DFT results

compound; case; functional; result
gaseous OsS3⁻; doublet, anion of: osmium trisulfide; ωB97X-D3(BJ); "charge on the Os atom from Hirshfeld population analysis (HPA) 0.01 e; lowest Hirshfeld (stockholder) charge at any one sulfur centre -0.36 e; highest q_Hirshfeld among the S atoms -0.29 e; integrated spin density on the Os atom (Hirshfeld partitioning) 0.49; lowest Hirshfeld spin population on a single S atom -0.11; highest Hirshfeld-partitioned spin population at a single S center 0.31"
gaseous OsBr2⁺; sextet, cation of: osmium dibromide; ωB97X-D3(BJ); "charge on the Os atom from Hirshfeld population analysis (HPA) 0.75 e; Hirshfeld charge per Br atom 0.12 e; integrated spin density on the Os atom (Hirshfeld partitioning) 3.99; per-atom Br Hirshfeld spin population 0.51"
gaseous OsS2⁻; doublet, anion of: osmium disulfide; ωB97X-D3(BJ); "charge on the Os atom from Hirshfeld population analysis (HPA) -0.18 e; Hirshfeld charge per S atom -0.41 e; integrated spin density on the Os atom (Hirshfeld partitioning) 1.05; per-atom S Hirshfeld spin population -0.03"
gaseous OsH3; name: osmium trihydride; ωB97X-D3(BJ); "charge on the Os atom from Hirshfeld population analysis (HPA) 0.19 e; Hirshfeld charge per H atom -0.06 e; integrated spin density on the Os atom (Hirshfeld partitioning) 1.00; per-atom H Hirshfeld spin population 0.00"
gaseous OsI3⁻; quintet, anion of: osmium triiodide; ωB97X-D3(BJ); "charge on the Os atom from Hirshfeld population analysis (HPA) -0.01 e; Hirshfeld charge per I atom -0.33 e; integrated spin density on the Os atom (Hirshfeld partitioning) 3.10; per-atom I Hirshfeld spin population 0.30"
gaseous Os(OH)3; name: trihydroxoosmium; ωB97X-D3(BJ); "charge on the Os atom from Hirshfeld population analysis (HPA) 0.34 e; lowest net charge (Hirshfeld) on an individual hydroxido ligand -0.12 e; highest net Hirshfeld charge of any hydroxido ligand -0.10 e; integrated spin density on the Os atom (Hirshfeld partitioning) 0.89; minimum Hirshfeld spin population on an OH ligand 0.02; max. Hirshfeld spin on one OH ligand 0.08"
gaseous OsO4; name: osmium tetroxide; ωB97X-D3(BJ); "charge on the Os atom from Hirshfeld population analysis (HPA) 0.97 e; Hirshfeld charge per O atom -0.24 e"
gaseous OsOCl2; name: dichlorooxoosmium; ωB97X-D3(BJ); "charge on the Os atom from Hirshfeld population analysis (HPA) 0.38 e; charge on the O atom from Hirshfeld population analysis (HPA) -0.15 e; Hirshfeld charge per Cl atom -0.11 e"
gaseous OsO2Cl; name: chlorodioxoosmium; ωB97X-D3(BJ); "charge on the Os atom from Hirshfeld population analysis (HPA) 0.55 e; Hirshfeld charge per O atom -0.23 e; charge on the Cl atom from Hirshfeld population analysis (HPA) -0.09 e; integrated spin density on the Os atom (Hirshfeld partitioning) 0.67; per-atom O Hirshfeld spin population 0.09; integrated spin density on the Cl atom (Hirshfeld partitioning) 0.15"
gaseous OsO2F2; name: difluorodioxoosmium; ωB97X-D3(BJ); "charge on the Os atom from Hirshfeld population analysis (HPA) 0.82 e; Hirshfeld charge per O atom -0.21 e; Hirshfeld charge per F atom -0.20 e"
gaseous OsO2⁻; doublet, anion of: osmium dioxide; ωB97X-D3(BJ); "charge on the Os atom from Hirshfeld population analysis (HPA) -0.10 e; Hirshfeld charge per O atom -0.45 e; integrated spin density on the Os atom (Hirshfeld partitioning) 1.00; per-atom O Hirshfeld spin population 0.00"
gaseous OsCl4⁻; quartet, anion of: osmium tetrachloride; ωB97X-D3(BJ); "charge on the Os atom from Hirshfeld population analysis (HPA) 0.17 e; Hirshfeld charge per Cl atom -0.29 e; integrated spin density on the Os atom (Hirshfeld partitioning) 2.39; per-atom Cl Hirshfeld spin population 0.15"
gaseous OsO3; name: osmium trioxide; ωB97X-D3(BJ); "charge on the Os atom from Hirshfeld population analysis (HPA) 0.70 e; Hirshfeld charge per O atom -0.23 e"
gaseous OsMe3⁻; singlet, anion of: trimethylosmium; ωB97X-D3(BJ); "charge on the Os atom from Hirshfeld population analysis (HPA) -0.13 e; Hirshfeld fragment charge per coordinated methyl group -0.29 e"
gaseous OsO3F2; name: difluorotrioxoosmium; ωB97X-D3(BJ); "charge on the Os atom from Hirshfeld population analysis (HPA) 0.98 e; Hirshfeld charge per O atom -0.18 e; Hirshfeld charge per F atom -0.22 e"
gaseous OsMe⁺; quintet, cation of: methylosmium; ωB97X-D3(BJ); "charge on the Os atom from Hirshfeld population analysis (HPA) 0.84 e; q_Hirshfeld(CH₃) 0.16 e; integrated spin density on the Os atom (Hirshfeld partitioning) 3.83; integrated Hirshfeld spin density on the methyl group 0.17"